Computed values

DFT-HSE06 gives hexagonal Ga1 Mg1 Pt1 in P6₃/mmc (remark: doubtful: it includes the strain energy of another functional's geometry) an energy difference ΔE with respect to the I4mm phase of -56.33 meV atom⁻¹.